Simulation summary

With r2SCAN, we obtain for Pt$_5$Ge (space group C2/m) a Pt–Ge nearest-neighbor distance of 2.49 Å.

With r2SCAN, we obtain for SnSc$_6$As$_2$S$_3$ (space group C2/m) an unscreened plasma frequency of 3.71 eV, a v$_F$,rms of 5.36 ×10⁵ m/s, an electrical resistivity times electron MFP of 20.7 ×10⁻¹⁶ Ω m², a lowest free-carrier plasma energy of 3.54 eV, a maximum plasma energy ħω_p of 3.95 eV and a best-axis ρλ of 19.7 ×10⁻¹⁶ Ω m².

With r2SCAN, we obtain for Nb$_3$Ti$_5$ (space group Pmm2) an elastic stiffness C44 of 21.3 GPa, an elastic stiffness C55 of 30.3 GPa and an elastic stiffness C66 of 29.0 GPa.

With r2SCAN, we obtain for Ga$_4$Au$_3$Sr$_2$Si$_2$ (space group Cmmm) a L* of 78, a redness (a*) of 0.00, a CIELAB b* (+ yellow, − blue) of 0.00 and a metric chroma C*$_{ab}$ of 1.

With r2SCAN, we obtain for MoNb$_2$Ti$_4$ (space group P$\bar{1}$) a density of states at the Fermi level of 1.17 per eV per atom.

Calculations on UCr$_2$Na$_3$S$_6$ (space group C2/m) with r2SCAN yield a volume of 19.9 A^3/atom.

Calculations on Fe$_3$Hf$_2$Ge (space group R$\bar{3}$m) with r2SCAN yield a Hf-projected spin moment magnitude from a calculation with spin-orbit coupling of 0.49 μB, a Fe-projected spin moment magnitude from a calculation with spin-orbit coupling of 2.16 μB and a total spin magnetic moment with spin-orbit coupling of 4.45 μB per formula unit.

With r2SCAN, we obtain for Pt$_2$Ta$_5$Ti (space group P$\bar{4}$m2) (remark: metallic, and in good metals electrons carry most of the heat) an electronic thermal conductivity κ$_e$ at 300 K estimated using the Wiedemann-Franz law of 6.3 W m-1 K-1, a B/G of 2.02, a longitudinal speed of sound of 4.84 km s⁻¹, a v$_t$ of 2.64 km s⁻¹, an average sound velocity of 2.94 km s⁻¹, a characteristic Debye temperature Θ of 341 K and a minimum lattice thermal conductivity of 0.85 W m-1 K-1.